First-principles data

AlMe2(OiPr) adsorbed on a free monolayer of WS2 (coverage 0.72 per nm², intact) was studied in r2SCAN+rVV10, where its shortest bond from adsorbate Al to surface S equals 2.88 Å.